According to r²SCAN, SrIrO4 (Pbcm) has a magnitude of C$_Q$(Ir) of 1029 MHz and a highest pure quadrupole resonance frequency of iridium of 518 MHz.
According to r2SCAN+rVV10 shifted to the HSE06 gap, triclinic C$_{22}$H$_{10}$Cl$_4$N$_2$ (P$\bar{1}$, #2) has a direct optical absorption coefficient α at λ = 589 nm of 6.8 per μm.
At the r2SCAN+SOC level, orthorhombic MoCoNi$_{14}$ (Amm2, #38) shows a magnetocrystalline anisotropy coefficient of 0.059 MJ/m³ and a magnetocrystalline energy of 0.0049 meV per magnetic atom.
According to r²SCAN, hexagonal Hf$_6$IrIn$_2$ (P$\bar{6}$2m, #189) has a zz component of the Ir electric-field-gradient tensor in its principal axis system of 51.7 ×10²¹ V/m², an asymmetry parameter η of the Ir EFG tensor of 0.00, a magnitude of C$_Q$(Ir) of 1021 MHz and a highest pure quadrupole resonance frequency of iridium of 511 MHz.
At the r²SCAN level, 193Ir Mössbauer spectroscopy of monoclinic La$_3$Ir$_2$Ga$_4$ (C2/m, #12) shows a Mössbauer quadrupole splitting of iridium of 1.83 mm/s, a zz component of the Ir electric-field-gradient tensor in its principal axis system of 11.6 ×10²¹ V/m² and an asymmetry parameter η of the Ir EFG tensor of 0.38.
According to HSE06+SOC, holes in Ga2O3 (Pbcn) has a Seebeck coefficient α for a doping density of 1e+18/cm³ at 900 K of 919 μV K⁻¹, a Seebeck coefficient α for a doping density of 1e+19/cm³ at 900 K of 721 μV K⁻¹, a Seebeck coefficient α for a doping density of 1e+20/cm³ at 900 K of 523 μV K⁻¹ and a Seebeck coefficient α for a doping density of 1e+21/cm³ at 900 K of 325 μV K⁻¹.
At the r2SCAN+SOC level, orthorhombic NbCo$_5$ (Cmmm, #65) shows a Nb orbital moment for magnetization along the b axis of -0.002 Bohr magnetons and a Nb orbital moment for magnetization along the c axis of -0.012 Bohr magnetons.
At the r2SCAN+SOC level, tetragonal Y$_3$Co$_2$Ga (P4/mmm, #123) shows a magnetocrystalline anisotropy coefficient of -0.033 MJ/m³ and a magnetocrystalline energy of -0.013 meV per magnetic atom.
According to r2SCAN+SOC, FeNi4Al5 (P4/mmm) has a Fe orbital moment for magnetization along the c axis of 0.054 Bohr magnetons and a Fe orbital moment for magnetization along the a axis of 0.056 Bohr magnetons.
According to r²SCAN, the 197Au Mössbauer spectrum of Li3AuGa2 (I41/amd) has a Mössbauer quadrupole splitting of gold of -0.38 mm/s.
According to r2SCAN+rVV10, AuBa2Te2F2 (No. 115) has a zz component of the Au electric-field-gradient tensor in its principal axis system of 5.49 ×10²¹ V/m² and an asymmetry parameter η of the Au EFG tensor of 0.00.
According to r²SCAN, tetragonal Sc$_5$PtCu$_2$ (I4/mcm, #140) has a zz component of the Pt electric-field-gradient tensor in its principal axis system of -3.08 ×10²¹ V/m² and an asymmetry parameter η of the Pt EFG tensor of 0.00.
According to r²SCAN, 193Ir Mössbauer spectroscopy of orthorhombic WFeIr$_2$ (Pmmm, #47) has a Mössbauer quadrupole splitting of iridium of 1.06 mm/s, a zz component of the Ir electric-field-gradient tensor in its principal axis system of 6.78 ×10²¹ V/m² and an asymmetry parameter η of the Ir EFG tensor of 0.29.
At the r²SCAN level, tetragonal BaAg$_2$Sn$_2$ (I4/mmm, #139) shows a lowest plasmon frequency of 10.10 eV.
At the HSE level, Sb substituting for Ga (Sb$_{\mathrm{Ga}}$) in cubic gallium monoarsenide shows a zero-phonon line (ZPL) for hole capture at q = +1 of 0.76 eV, a Franck–Condon shift for hole capture at charge +1 of 0.27 eV, a mean phonon energy ħω for hole capture at q = +1 of 24 meV, a lower-bound estimate of the Huang–Rhys parameter S for hole trapping in charge state +1 of 11.2, a classical nonradiative hole-trapping barrier (defect charge +1 before capture) of 0.22 eV and a luminescence band maximum for radiative capture of a hole by the defect with charge +1 of 0.49 eV.
According to r2SCAN+rVV10, rhombohedral Y$_8$PtGe$_3$Te$_4$ (R$\bar{3}$m, #166) has a zz component of the Pt electric-field-gradient tensor in its principal axis system of -6.51 ×10²¹ V/m² and an asymmetry parameter η of the Pt EFG tensor of 0.00.